Simulation summary

compound & symmetry & case & method & remark & result & experimental value \\
\hline
RuNi$_{2}$AgAl$_{4}$ & R-3m, rhombohedral & Ru$_\text{Ni}$[0], 32-atom supercell, elemental reference states & PET-OMat-S (machine-learned potential) & - & defect formation enthalpy ΔH$_{f}$ -0.20 eV & - \\
L12 AlFe$_{3}$ & - & (111) face, d$_{slab}$ = 6.2 Å & r2SCAN+rVV10 & - & net magnetization 1.89 μ_B/atom & - \\
TaNbC$_{2}$ & P-6m2, hexagonal & (11-20) face, d$_{slab}$ = 5.5 Å & LDA & - & vacuum work function 4.20 eV & - \\
diamond cubic Si & Fd-3m & (111) surface, 12.6 Å film, hydrogen-capped & PBE & - & electron affinity (EA) 3.78 eV & - \\
Sn$_{2}$SSe$_{3}$ & P3m1, trigonal & Bi$_\text{S}$, on 1 of 4 sublattice sites & r2SCAN & doubtful: it includes the strain energy of another functional's geometry & substitutional energy 1.94 eV & - \\
SrTl & P4/mmm, tetragonal & ε$_{biaxial}$ = +2.4%, strain plane (001) & PBE & - & N(E) within ~0.4 eV of E$_{F}$ 0.573 states/eV per atom & - \\
wurtzite GaN & P63mc & - & PBE0@PBE & - & calculated largest E$_{g}$ near the Fermi energy 3.881 eV; calculated HOMO-LUMO gap 3.881 eV & band gap 3.4 eV (wurtzite, at Γ) \\
B1 zirconium nitride & - & (110) face, d$_{slab}$ = 6.4 Å & SevenNet-0 (machine-learned potential) & - & surface energy γ 2.00 J/m2 & - \\
Pt$_{2}$Ni$_{3}$Cu & - & thin film exposing the (001) face, ~12 Å slab cut parallel to {101} of the tetragonal parent structure, with Ir occupying the outermost Ni sites & LDA & - & vacuum work function 5.86 eV & - \\
MgCu4Sn & F-43m & Sb substituting for Sn, 1 in 4 & PET-OMAD-S (machine-learned potential) & - & substitutional energy 0.31 eV & - \\
As$_{2}$Sb$_{2}$Se$_{2}$STe$_{3}$ & P-1, triclinic & - & PET-OMat-S+D3(BJ) (machine-learned potential) & - & atomic volume 26.5 Å3/atom & - \\
NaLi2C3 & Imm2 & - & r2SCAN & - & average high-frequency dielectric constant 2.776; polarization-averaged long-wavelength refractive index 1.666 & - \\
ScZnAlO4 & R3m & neutral Zn interstitial, 28-atom cell, from the pure elements & r2SCAN & doubtful: it includes the strain energy of another functional's geometry & defect formation enthalpy ΔH$_{f}$ 5.35 eV & - \\
ZrSSe & C2/m, monoclinic & 2D sheet, 1L & HSE06@PBE & - & electron affinity (EA) 4.83 eV & - \\
NbCo2Al & P4/mmm & - & LDA & - & N(E) within ~0.2 eV of E$_{F}$ 0.748 states/eV per atom; average v$_{F}$ 3.821 10⁵ m/s & - \\
TiWAl4 & Amm2 & - & SevenNet-l3i5 (machine-learned potential) & - & atomic volume 15.4 Å3/atom & - \\
NbWS$_{4}$ & P-6m2, hexagonal & W$_\text{i}$[0], calculated in a cell of 24 atoms & PBE+D3(BJ) & - & maximum displacement of a host atom from its unrelaxed position 2.993 angstrom & - \\
CoNiAs2 & P-3m1 & (10-10) surface, 9.4 Å film & PBEsol & - & N(E) within ~0.2 eV of E$_{F}$ 0.652 states/eV per atom & - \\
IrPdSi$_{2}$ & Pmn2$_{1}$, orthorhombic & Zn$_\text{Pd}$, x_Zn = 25% & PBE & - & N(E) within ~0.4 eV of E$_{F}$ 0.281 states/eV per atom & - \\
PdNi$_{3}$ & P2$_{1}$/m, monoclinic & - & MEAM (force field) & - & atomic volume 12.0 Å3/atom & - \\
SrCaMg$_{2}$O$_{8}$ & P-1, triclinic & - & PBEsol & - & calculated density 3.673 g/cc; ⟨d$_{NN}$⟩ 1.726 angstrom; unit cell dimension a 5.033 angstrom; length of lattice vector b 5.161 angstrom; lattice parameter c 5.297 angstrom; Ca–neighbour distance averaged over the 6 closest atoms 2.330 angstrom & - \\
Ti$_{2}$BC & - & thin film exposing the (100) face, about 9 Å thick, orientation given in the ordered crystal's axes, with hafnium in place of the outermost titanium & PBE & - & vacuum work function 3.27 eV & - \\
α-RbC$_{2}$N$_{3}$ & - & (100) face, d$_{slab}$ = 8.6 Å & HSE06@PBE & - & electron affinity (EA) 1.36 eV & - \\
NiZnAl4 & I422 & - & PBEsol & without LO-TO splitting & highest Γ-point phonon frequency 335 cm-1 & - \\